First-principles data

compound  case  functional  remark  result
the aqueous cleavage of the Ge-H bond of Ge(GeH3)F2-H (a cluster model of germanium) by HF2⁻  3 further explicit waters, etchant at 1 mol/L, associative path  r2SCAN-D4/SMD//B3LYP-D4  this method missed its lab check  G$_{rel}$ of the reactant complex (RC) at 25 °C, with the infinitely separated reactants set to zero 19.3 kJ mol⁻¹; relative Gibbs energy of intermediate 1 (adduct, 25 °C, separated reactants = 0) 4.1 kJ mol⁻¹; Gibbs free energy of the second intermediate (adduct) relative to the separated reactants at 25 °C 47.8 kJ mol⁻¹; Gibbs energy of the third transition state relative to the separated reactants (Ge-H breaks and H transfer, 25 °C) 75.0 kJ/mol; free energy of the product complex with respect to the isolated reactants at 25 °C -38.2 kJ mol⁻¹
the gas-phase reaction NiCp(NO) → NiCp + NO  -  rev-vdW-DF2//PBE0-D3(BJ)  not checked against measurements  molar reaction enthalpy at 298 K 402.5 kJ mol⁻¹
aqueous [Ni(H3SiO4)(H2O)5]⁺  octahedral, triplet, ligand bound by 1 O, protonated at O ×3; ligand, in any protonation state: silicate  B3LYP-D4/C-PCM with no outer waters  -  highest harmonic frequency 3825 cm⁻¹
amorphous SiO$_2$ bearing 4.1 Si-CH$_3$ per nm², with adsorbed PH$_3$  non-dissociative adsorption, θ = 0.69 nm⁻²  r2SCAN+rVV10  not checked against measurements; one small patch, and a learned potential made the glass  ΔE$_{ads}$ (negative means binding) -0.30 eV
aqueous conversion of [Pt(C6H5N3)(OH)(H2O)2]⁺ (square planar, singlet, ligand bound by 1 ring N, protonated at ring N) to [Pt(C6H4N3)(H2O)3]⁺ (square planar, singlet, ligand bound by 1 ring N)  balanced by liquid water; ligand, in any protonation state: benzotriazole  r2SCAN-D4/SMD//B3LYP-D4 with no outer waters  not checked against measurements  ΔG° at 25 °C 14.2 kJ mol⁻¹
wurtzite AlN with La on 8.33% of the cation sites, with the dopants filling adjacent basal planes in turn  stress-free, Al44La4N48 cell, single domain  DFT-r2SCAN  not checked against measurements  e$_{33}$ 1.54 C m⁻²; e$_{31}$ -0.52 C m⁻²; e$_{15}$ -0.47 C m⁻²; effective piezoelectric stress coefficient e$_{31}$,f of a clamped film -1.02 C m⁻²
substitutional B at the Ni site 0.3 Å below the Ni/Si-terminated NiSi(111) surface  lattice constants ordered b < a < c  rev-vdW-DF2  -  height of B relative to the top atomic plane of the clean surface -0.52 Å; B offset from the lattice site 0.43 Å; r(B–nearest Si) 2.07 Å; r(B–nearest Ni) 2.27 Å; AIM atomic charge q_B -1.20 e; Δr$_{max}$ (host atoms) 0.55 Å
vacant O site with 2 of the surrounding O atoms replaced by 2 N near the SiO$_2$/InGaZnO$_4$ interface (both amorphous, model 2)  0.5 Å deep in a-InGaZnO$_4$, measured from interface 1  HISS  one site in one model; the same calculation in HSE06 missed its lab check  thermodynamic transition level ε(+3/+1) relative to the valence band maximum of amorphous InGaZnO$_4$ 1.44 eV; thermodynamic transition level ε(+1/0) relative to the valence band maximum of amorphous InGaZnO$_4$ 2.41 eV
low-density amorphous InGaZnO$_4$ (5.53 g/cm³)  O atom (bonded to 2 In and 1 Zn; 3.86 Å from the defect) at an O vacancy holding two H (charge 0; as two H on metals; the missing O was bonded to 4 In; nearest metals In at 2.1 Å, In at 2.3 Å, In at 2.3 Å, In at 2.5 Å and Zn at 3.5 Å)  DFT-r2SCAN  not checked against measurements; a learned potential made the glass; the structure isn't a minimum in HSE06; with the core hole its sign may differ  ΔE$_B$(O 1s, initial state) with respect to the pristine-film O average 0.00 eV; initial-state ΔBE(O 1s) vs. the same atom without the defect 0.19 eV
gas-phase unimolecular decomposition of the IrBr(CO)$_3$ cation to Ir(CO)$_3$ + Br⁺  -  ωB97M-V//ωB97X-D3(BJ)  not checked against measurements  E$_{diss}$ at 0 K 6.38 eV
the reaction CCHCHCCHC* → CHCCHCHC* + C* on Ir(111)  -  RPBE//rev-vdW-DF2  not checked against measurements  surface reaction energy ΔE, each adsorbate in its own cell 0.21 eV
β-silicon nitride  vacant N site complexed with substitutional C on the Si site, charge +3, on the N site with 3 Si at 1.73 Å, atom: N with 1 C at 1.40 Å and 2 Si at 1.82 to 1.84 Å, 1.4 Å from the defect  PBEsol ΔSCF on r2SCAN geometries  such values missed their lab check  N 1s XPS chemical shift vs. the equivalent site in the defect-free crystal 2.54 eV; ΔE$_B$(N 1s) relative to the perfect-crystal N site average 2.63 eV
hexagonal molybdenum ditelluride  substitutional Sb on the Mo site  DD-RSH-CAM  a charge may not be stable; this method missed its lab check  (2-/-) level relative to the valence band maximum 0.93 eV; (2-/-) level's depth below the conduction band minimum 0.21 eV
hydroxylated alpha-phase Al$_2$O$_3$ (0001) with 15.3 × 10¹⁴ bridging OH groups per cm²  Ta atom (bonded to 5 Cl, and to O of the surface) of intact adsorbed TaCl5, adsorption density 0.73 nm⁻²  PBEsol ΔSCF on r2SCAN+rVV10 geometries  its lab check passed, but had no case like this; its calibration, in a metal, may not carry over; a bond of the surface opens; less sure, as electrons probably drifted into a level that the hole pulls down; less sure for a transition metal in a compound  Ta 4f7/2 binding energy (referenced to the vacuum level of the adsorbate-free surface, calibrated to one measured line) 30.67 eV
OH/H-terminated Si(100)-(2×1) (one of each per dimer, all OH on the same side of the dimer row)  band of the Hf-N stretch of N bonded to two C and Hf (mixed with the rock of CH3 bonded to N; 3 modes per cell) at the reacting site after the step O-H* + Hf(NEtMe)4 → O-Hf(NEtMe)3* + HNEtMe, supercell cross-section 1.2 nm²  r2SCAN+rVV10  the product may have lower forms  position of the band's lowest-lying mode in the harmonic approximation 519 cm⁻¹; harmonic wave number of the uppermost mode in the band 579 cm⁻¹
a-InZnO (In:Zn = 1:2)  In atom (with a share of the trapped electrons; neighbours O at 2.09, 2.30 and 2.31 Å; nearest metal Zn at 2.66 Å; 1.48 Å from the defect) at an O vacancy (charge 0; the missing O was bonded to 2 In and 2 Zn; nearest metals In at 1.5 Å, Zn at 1.9 Å, In at 2.6 Å, Zn at 3.0 Å and Zn at 3.0 Å)  LAK on r2SCAN geometries  such values missed their lab check, which had only other elements; a learned potential made the glass  ¹¹⁵In quadrupolar coupling constant C_Q -469 MHz; quadrupolar asymmetry parameter η$_Q$ 0.75
Cu2O(100) with 5.6 bridging OH per nm² (a model of copper's native oxide)  reaction Ru(cymene)(chd) → Ru(cymene)* + chd (with one of the surface's OH pulled off it and onto the Ru in the product's settled form; Ru(cymene)(chd) = (1,3-cyclohexadiene)(p-cymene)ruthenium), 1.43 nm² cell, gas at 10 Pa  transition-state theory on HSE06-D3(BJ)//r2SCAN+rVV10  not checked against measurements; its electronic state is in doubt; with estimated vibrations  Arrhenius activation energy for desorption of the gaseous product at 250 °C 0.83 eV; 250 °C desorption rate constant of the gaseous product, as log10(k/s⁻¹) 8.0
non-crystalline In–Ga–Zn oxide with [In]:[Ga]:[Zn] = 2:1:3  O atom (neighbours Ga at 1.81 Å (which has 3 O), In at 2.12 Å (6 O), Ga at 2.12 Å (5 O); 5.46 Å from the defect) at an O vacancy holding one H (charge 0; as H on metal; the missing O was bonded to 1 In and 3 Zn; nearest metals Zn at 1.9 Å, Zn at 2.2 Å, In at 2.2 Å, Zn at 2.4 Å and Zn at 3.2 Å)  LAK on r2SCAN geometries  not checked against measurements; a learned potential made the glass; it may ionize in a larger cell; this form is never the stable one in HSE06  ¹⁷O isotropic hfcc -44.0 MHz; oxygen-17 principal hyperfine parameter A of smallest magnitude -31.8 MHz; intermediate-magnitude ¹⁷O A-tensor principal component -32.2 MHz; ¹⁷O hyperfine principal value (largest in magnitude) -68.0 MHz
SiCl4 adsorbed on Mo/Si-terminated tetragonal MoSi2(110)  -  optB88-vdW//rev-vdW-DF2  the same calculation in rev-vdW-DF2 missed its lab check on binding energies  harmonic free energy of adsorption at 10 Pa and 200 °C -0.67 eV; harmonic free energy of adsorption at 10 Pa and 300 °C -0.43 eV; harmonic free energy of adsorption at 10 Pa and 400 °C -0.20 eV
CNH* → NH* + C* on Si-terminated NbSi$_2$(10$\bar{1}$2)  -  harmonic transition-state theory on r2SCAN+rVV10//rev-vdW-DF2  the same calculation in rev-vdW-DF2 missed its lab check on barriers; the surface itself rearranges  log10 k$_b$ (s⁻¹ per site, unit coverages) at 300 °C -3.0
W(110), with half a layer of O in threefold hollows (2×1)  reaction MoO2Cl2 → MoO2Cl* + Cl* (dissociative adsorption), 1.13 nm² cell  rev-vdW-DF2//r2SCAN+rVV10  not checked against measurements; its electronic state is in doubt  E$_{rxn}$ at the most stable site found (product vs. separated reactants) -2.31 eV
a single Co adatom on Mo(110) under 1.5% of biaxial compression  -  DFT-PBEsol  not checked against measurements; functionals disagree on its spin  adatom migration barrier for hopping in the most favourable direction 0.550 eV
NO/NiAl(110) with mixed Al/Ni termination  -  rev-vdW-DF2  -  shortest N-Ni distance (adsorbate N, surface Ni) 1.90 Å; shortest N-Al distance (adsorbate N, surface Al) 1.94 Å; shortest O-Al distance (adsorbate O, surface Al) 1.86 Å; N–O bond distance in the adsorbate 1.44 Å
surface decomposition of CH$_2$* to CH* + H* on the Si termination of tetragonal-phase WSi$_2$(112)  -  r2SCAN+rVV10//rev-vdW-DF2  the same calculation in rev-vdW-DF2 missed its lab check; the surface itself rearranges  reaction barrier measured from the adsorbed reactant 0.85 eV